transition-state theory on r²SCAN+rVV10 run on clean (111) surface of copper, reaction HfCl4 → HfCl3* + Cl* at a full inhibitor layer of (dimethylamino)dimethyl(octyl)silane (bound by SiMe2(nOct)(NMe2) → SiC12H28N* + ½ H2; 1.3 per nm²), 10 Pa gas pressure, 1.48 nm² cell (remark: not checked against measurements; from a constrained structure, not a true saddle; the inhibitors move aside, over an unknown barrier; the product can fall back, so it assumes a further step that takes 1 s; the top may be a constrained point on the way into the layer; with estimated vibrations) finished: log10 of the net rate per site in s⁻¹ at 150 °C, ignoring competing reactions = -3.8, log10 of the net rate per site in s⁻¹ at 250 °C, ignoring competing reactions = -4.4, log10 of the net rate per site in s⁻¹ at 350 °C, ignoring competing reactions = -5.6
r²SCAN on r²SCAN+rVV10 geometries run on hydroxylated monoclinic HfO2(-111), with 2.3 terminal OH and 2.3 bridging OH per nm², C atom (in C6H17HfN2O; bonded to 3 H and C; one of 2 alike) of the adsorbed product of the step O-Hf(NEtMe)3* + H2O → O-Hf(NEtMe)2(OH)* + HNEtMe (earlier: Hf(NEtMe)4 binds at O-H and loses NEtMe as HNEtMe), coverage 0.76 per nm² (remark: the product may have lower forms) finished: Q_Bader of C (ground state) = -0.02 e, Bader charge on C in the core-hole state, including the charge of the hole = -1.09 e, increase in the adsorbate's Bader electron population with the core hole (an overestimate of the charge transfer) = 0.12, range of initial-state C 1s core-level shifts among like atoms (max − min) = 0.22 eV
rev-vdW-DF2 run on AlCl on Mo(111), cell cross-section 1.2 nm^2 (remark: not checked against measurements; at best metastable in rev-vdW-DF2) finished: mean energy of adsorption per adsorbed species at 0.8 nm⁻² (more negative = stronger binding, zero = unbound) = -3.53 eV
r²SCAN-D4//PBE0-D3(BJ) run on gas-phase reaction AlHMe2 + H2O → AlHMe(OH) + CH4 (remark: not checked against measurements) finished: reaction enthalpy at 298 K = -148.2 kJ/mol
DFT-PBEsol run on wurtzite AlN with Mg on 16.7% of the cation sites and Zr on 16.7% of the cation sites, (0001) film at -1% biaxial strain, one quasi-random Al32Mg8Zr8N48 cell, single domain (remark: the same calculation in r2SCAN+rVV10 missed its lab check) finished: d33,eff of a clamped film along the film normal = 9.27 pm/V
DD-r²SCAN run on alpha-quartz O2Si, N_O–P_Si, charge-state-specific ground-state geometry (remark: the supercell may bias an open shell's anisotropy; not checked against measurements) finished: lowest principal value of the force dipole tensor at defect charge q = +1, Fermi level at the top of the valence band (positive when it dilates the crystal) = -3.7 eV, intermediate principal value of the elastic dipole tensor (positive = expansive) for charge state +1, Fermi level at the VBM = -1.7 eV, largest principal elastic dipole component, q = +1, Fermi level referenced to and set at the VBM (positive sign for lattice dilation) = -0.5 eV
r²SCAN+rVV10//rev-vdW-DF2 run on the reaction WH2Cp2* → WH2(cyclo[CCHCHCHCH])(Cp)* + H* on W(110) (remark: the same calculation in rev-vdW-DF2 missed its lab check; it probably has a faster way to split) finished: activation barrier relative to the adsorbed reactant = 0.83 eV, apparent activation energy relative to the gas-phase reactant = -4.70 eV
r²SCAN+rVV10 run on H-covered Si(111) with one adatom bound to each topmost Si, etch step (*Si)GeH3 + HF(g) + H2O(g) → *SiH + GeH3F(g) + H2O(g) (HF breaking the last Ge-Si back bond, with H2O as the proton's relay), supercell cross-section 1.15 nm² (remark: not checked against measurements) finished: total binding energy of the two coadsorbed reactants relative to the free molecules and surface (negative if bound) = -0.74 eV, overall reaction energy (isolated reactants to isolated products) = -0.02 eV, energy change on forming the adsorbed products from the separated reactants = -0.49 eV, energy required to desorb both gaseous products = 0.47 eV
DFT-HSE06 run on SiO2 on the polar faces of 4H-SiC (model 3), Si atom (bonded to 4 C at 1.78 to 1.93 Å; 1.8 Å from the defect's centre; 1.3 Å into the 4H-SiC from the interface at the C face (000-1) of 4H-SiC) at a C dangling bond (backed by three Si) (charge -1; 0.8 Å into the 4H-SiC from the interface at the C face (000-1) of 4H-SiC) in a stack (remark: one small model of the interface) finished: ground-state intrinsic atomic orbital (IAO) charge on the silicon atom = 1.05 e
HSE06 on r²SCAN geometries run on a-InGaZnO4 obtained at a quenching rate of 3 K ps⁻¹, Ga atom (bonded to 4 O; 3.51 Å from the defect) at interstitial H (charge -1; as a hydroxyl; nearest metals Ga at 2.4 Å, In at 2.5 Å, Zn at 2.6 Å, In at 2.6 Å and Ga at 3.5 Å) (remark: such values missed their lab check; a learned potential made the glass; metals trap two of the electrons, and in HSE06 such forms are almost never as stable as charge +1; includes a lasting rearrangement of the glass) finished: ⁷¹Ga quadrupolar coupling constant C_Q = -16.1 MHz
r²SCAN + Boltzmann transport with a constant mean free path run on rhombohedral Li5Na2Sn4 (R-3m, rhombohedral), r2SCAN-relaxed structure (remark: not checked against measurements) finished: orbital MR (B ⊥ I, Bλ = 100 T nm, three-axis average) = 2.8 %, orbital MR (B ⊥ I, Bλ = 1000 T nm, three-axis average) = 120 %, three-axis-averaged longitudinal orbital magnetoresistance at Bλ = 100 T·nm = 0.98 %, three-axis-averaged longitudinal orbital magnetoresistance at Bλ = 1000 T·nm = 33 %
LAK on r²SCAN geometries run on a-In–Ga–Zn–O with cation ratio In:Ga:Zn = 1:1:4, Zn atom (bonded to 4 O at 1.97 to 2.07 Å), quenched sample no. 2, free of defects (remark: such values missed their lab check; a learned potential made the glass; the sign means little, as η is near 1) finished: ⁶⁷Zn quadrupole coupling C_Q (eQV_zz/h) = 16.6 MHz
DFT-HSE06 run on α-Si3N4 (P31c), vanadium (V, which isn't a vacancy) on Si's site, on the 6c site with 4 N neighbours at a mean 1.74 Å (remark: less sure for a partly filled d or f shell; the carriers may be the host's own; a charge may not be stable; the host's gap may be too narrow; this method missed its lab check) finished: (-/2-) CTL above the VBM = 5.60 eV, (-/2-) CTL below the CBM = 0.53 eV
DFT-r2SCAN run on amorphous form of Ga2O3, Ga atom (bonded to 4 O; 3.80 Å from the defect) at an O vacancy holding two H (charge +2; as one H on metal and a hydroxyl; the missing O was bonded to 3 Ga; nearest metals Ga at 1.8 Å, Ga at 1.8 Å, Ga at 2.6 Å, Ga at 3.1 Å and Ga at 3.5 Å) (remark: such values missed their lab check; a learned potential made the glass) finished: ⁷¹Ga quadrupolar coupling constant C_Q = 22.4 MHz, asymmetry parameter of the nuclear quadrupole interaction = 0.23
scalar-relativistic PBE0 run on Ca + Pb system (two neutral atoms in free space), lowest-energy electronic solution found, vs. two non-interacting atoms (remark: not checked against measurements; lacks spin-orbit coupling, which matters here) finished: interaction energy at a separation of 1 Å = 192.7 eV, interaction energy at a separation of 1.1 Å = 130.3 eV, interaction energy at a separation of 1.2 Å = 89.32 eV, interaction energy at a separation of 1.3 Å = 61.68 eV, interaction energy at a separation of 1.4 Å = 42.75 eV, interaction energy at a separation of 1.5 Å = 29.69 eV
PBE0-D3(BJ)//ωB97X-D3(BJ) run on gas-phase dissociative ionization e⁻ + HfCl3(dmp) → HfCl3 + dmp⁺ (rearranged) + 2 e⁻, dmp: 3-dimethylaminopropyl (remark: not checked against measurements) finished: thermochemical threshold Eth(0 K) = 9.06 eV